Simulation summary

r²SCAN run on W₄Nb₇Mo (space group #139) finished: B_0 = 226 GPa
r²SCAN run on RbBaBO₃ (space group #12) finished: lowest zone-center optical phonon frequency (negative if imaginary) = -67.89 1/cm, mean high-frequency relative permittivity = 3.012, n_∞ (orientational average) = 1.736
GGA-PBEsol run on BaAgC₂ (space group #123) finished: unscreened plasma energy averaged over polarisation directions = 3.328 eV, Drude plasma frequency for light polarized in the basal plane = 3.468 eV, c-axis Drude plasma frequency = 3.028 eV, orientation-averaged ρλ product = 14.24 10⁻¹⁶ Ω m², basal-plane ρλ = 13.46 10⁻¹⁶ Ω m², ρλ along the c-axis = 16.12 10⁻¹⁶ Ω m²
HSE06+D3(BJ) run on ordered PdSe₀.₇₅S₁.₂₅ (space group #156) finished: calculated E_g = 0.00 eV
revTPSS run on PbGaAlTe₄ (space group #125) finished: hole effective mass (harmonic mean over directions) = 0.441 m0
MACE-MPA-0 (machine-learned potential) run on ScCo₃B (space group #221) finished: formation enthalpy = -0.37 eV atom⁻¹
DFT-LDA run on Ti₇NbC₄ (space group #160) finished: formation enthalpy = -0.71 eV atom⁻¹
DFT-LDA run on BClBrI (space group #11) finished: calculated E_g = 3.24 eV